{"compound": "H-passivated Si(001)-(2×1) with −1.5% biaxial in-plane strain", "system": "neutral C atom on Si's site, 2.29 nm² slab cell", "method": "r²SCAN+rVV10", "remark": "this method missed its lab check", "segregation energy from the ninth to the sixth atomic layer, negative if favourable [eV]": -0.03}
{"compound": "TaO₂H → Ta(O)H + O (gas phase)", "method": "ωB97M-V//ωB97X-D3(BJ)", "remark": "not checked against measurements; a ground state's spin is unsure", "bond dissociation energy (BDE) at 0 K [eV]": 7.15}
{"compound": "clean NiAl(110) slab", "system": "surface Ni atom (bonded to 6 Al and 4 Ni, and to Cl of the adsorbate; 0.2 Å below the adsorbate-free surface's top heavy atom; one of 2 alike) beside reacted MoOCl4 (split into Cl3MoO (on Al and Ni) and Cl (on Al and Ni)), surface concentration Γ = 1.08 nm⁻²", "method": "r²SCAN on r²SCAN+rVV10 geometries", "remark": "other products may be lower", "Bader charge on Ni in the ground state [e]": -1.33, "Bader charge of Ni with the core hole (hole charge included) [e]": -0.60, "CLS_max − CLS_min for Ni 2p3/2 over like atoms (initial state) [eV]": 0.12}
{"compound": "Al3Ti", "space_group": "I4/mmm", "system": "randomly placed Ti vacancies, D022 structure, 12.0 per 100 lattice sites, or 48% of the Ti sites", "method": "DFT (PBEsol)", "remark": "many defects may have changed form on relaxing; a cell changed shape, which a film might not allow", "electronic density of states at the Fermi energy, N(EF) [states/(eV atom)]": 0.46}
{"compound": "low quartz (silica)", "system": "Cuᵢ–B_Si center, C1-symmetric defect with net charge +1", "method": "DFT (r2SCAN)", "mean B–O distance (defect B to 2 O neighbours) [Å]": 1.400, "net spin magnetic moment [μB]": 1}
{"compound": "gas-phase reaction BMe2(OH) → BMe2 + OH", "method": "PBE0-D3(BJ)", "remark": "not checked against measurements", "enthalpy of bond dissociation at 298 K [kJ mol⁻¹]": 604.7, "reaction entropy ΔSr (298 K, 1 bar) [J/(mol K)]": 163}
{"compound": "amorphous HfO₂ film surface with an areal OH density of 6.7/nm²", "system": "reaction Mo(C6H6)2 → Mo(C6H6)* + C6H6, lateral cell area 1.19 nm², under 10 Pa of gas", "method": "transition-state theory on HSE06-D3(BJ)//r²SCAN+rVV10", "remark": "r2SCAN+rVV10 missed its lab check on sticking probabilities; a lower path may exist; a structure isn't fully relaxed; its electronic state is in doubt; one patch of a glass that a learned potential made; the saddle covers only part of the step; the saddle may be that of another motion", "lg(r_net / s⁻¹) per site, competing pathways excluded, T = 150 °C": -8.7, "lg(r_net / s⁻¹) per site, competing pathways excluded, T = 250 °C": -5.0, "lg(r_net / s⁻¹) per site, competing pathways excluded, T = 350 °C": -4.0, "lg(r_net / s⁻¹) per site, competing pathways excluded, T = 450 °C": -3.4}
{"compound": "In-Ga-Zn oxide (amorphous, 1:1:2 metal atomic ratio)", "system": "O atom (bonded to 1 In, 1 Ga and 2 Zn; 3.41 Å from the defect) at interstitial H (charge -1; as a hydroxyl; nearest metals Zn at 2.5 Å, Zn at 2.5 Å, Zn at 2.6 Å, Ga at 2.7 Å and In at 2.8 Å)", "method": "DFT (r2SCAN)", "remark": "not checked against measurements; a learned potential made the glass; metals trap two of the electrons, and in HSE06 such forms are almost never as stable as charge +1; includes a lasting rearrangement of the glass; without the cell's charged background, about 0.2 eV higher per unit of positive charge; with the core hole its sign may differ", "O 1s binding energy shift in the initial-state approximation, relative to the O mean in the pristine film [eV]": -0.23, "initial-state contribution to the O 1s binding energy shift, referenced to the same atom with no defect present [eV]": -0.67}
{"compound": "aqueous Si-N scission with HF₂⁻ as the etching species (Si(NH₂)₃-NHSi(CH₃)₃ cluster for SiCN)", "system": "with 3 extra explicit water molecules and 1 M etchant, via an associative route", "method": "r²SCAN-D4/SMD//B3LYP-D4", "remark": "this method missed its lab check; the change with temperature is unreliable; probably overstates the barrier, as another protonated group would leave first; ωB97M-V's Si-N barriers are far below those from measured etch rates", "log10 k (Eyring, per bond, k in s⁻¹, 80 °C, 1 M etchant)": 6.9}
{"compound": "a-InGaZnO₄", "system": "O atom (bonded to 2 In, 1 Ga and 2 Zn; 3.01 Å from the defect) at an O vacancy (charge 0; the missing O was bonded to 1 In, 1 Ga and 2 Zn; nearest metals In at 1.7 Å, Zn at 1.9 Å, Zn at 2.1 Å, Ga at 2.6 Å and In at 3.3 Å)", "method": "LAK on r²SCAN geometries", "remark": "such values missed their lab check; a learned potential made the glass", "electric quadrupole coupling constant C_Q of the O-17 nucleus [MHz]": 1.19}
{"compound": "O vacancy near the interface in HfO₂/SiO₂/Si(001)", "system": "0.1 Å into the amorphous HfO2 from interface 2, the first interface of SiO2 with HfO2, at a site bonded to 2 Hf + 1 Si", "method": "hybrid DFT (HSE06)", "remark": "one site in one model; one charge is only metastable; the glass itself may hold the carrier; a nearby site is lower; a lower state of another sort isn't counted; not converged with the cell's size; this method missed its lab check", "ε(0/-1) − E_VBM, Si [eV]": 1.49, "trap depth below the Si conduction band, 0/-1 transition [eV]": -0.37, "Et − Ev (0/-1), a-SiO₂ [eV]": 5.00, "energy from the 0/-1 transition level up to the amorphous SiO₂ CBM [eV]": 2.48, "Et − Ev (0/-1), a-HfO₂ [eV]": 4.69, "energy from the 0/-1 transition level up to the amorphous HfO₂ CBM [eV]": 0.87}
{"compound": "cassiterite (tin dioxide)", "system": "vacancy on O's site, defect charge q = 0, n_def = 1 × 10^20 cm^-3, T = 300 K, RTA solution", "method": "r²SCAN + T-matrix and Boltzmann transport", "remark": "this method missed its lab check; a lower structure may have been missed; this charge state may not be the stable one", "phonon frequency f_50 at 50% of the accumulated κph [THz]": 3.2, "cutoff phonon mean free path for 50% accumulation of κ_lat [nm]": 31}
{"compound": "gas-phase dissociative electron attachment e⁻ + Al(CH2Ph)Cl2 → AlCl2 + CH2Ph⁻", "method": "r²SCAN-D4//ωB97X-D3(BJ)", "remark": "not checked against measurements", "thermochemical reaction threshold ΔE(0 K) [eV]": 1.93}
{"compound": "La,Ce-codoped t-HfO₂ (P42/nmc) with 12.5% La and 6.25% Ce on the cation sublattice and 3.12% of O sites vacant for charge compensation", "system": "fully relaxed, single Hf₂₆La₄Ce₂O₆₂ SQS", "method": "DFT (PBEsol)", "remark": "the same calculation in r2SCAN+rVV10 missed its lab check; the polar phase is strongly distorted; the tetragonal cell is distorted, and is tetragonal only on average", "ΔE vs. Pca2_1 [meV per formula unit]": -6.7}
{"compound": "In-Ga-Zn oxide (amorphous, 1:2:1 metal atomic ratio)", "system": "In atom (neighbours O at 2.14, 2.14, 2.17, 2.18 and 2.23 Å; nearest metal Zn at 2.88 Å; 4.31 Å from the defect) at an O vacancy holding one H (charge 0; as H on metal; the missing O was bonded to 2 In, 1 Ga and 1 Zn; nearest metals In at 1.7 Å, Zn at 1.9 Å, Ga at 2.5 Å, In at 2.7 Å and Zn at 3.9 Å)", "method": "LAK on r²SCAN geometries", "remark": "a learned potential made the glass; this form is never the stable one in HSE06", "l = 0 component of the spin population in the atom's PAW augmentation sphere [electrons]": 0.003, "p spin population ρp inside the atom's PAW sphere [electrons]": -0.001, "net spin of d character in the atom's projector augmented-wave sphere [electrons]": 0.001}
{"compound": "CH₂C(O)CHC* → CHC(O)CHC* + H* on Mo(110)", "method": "harmonic transition-state theory on RPBE//rev-vdW-DF2", "log10 of the forward rate coefficient in s⁻¹ at 200 °C": 4.9, "log10 of the forward rate coefficient in s⁻¹ at 300 °C": 6.3, "log10 of the forward rate coefficient in s⁻¹ at 400 °C": 7.3, "log10 kb (s⁻¹ per site, unit coverages) at 300 °C": 6.0}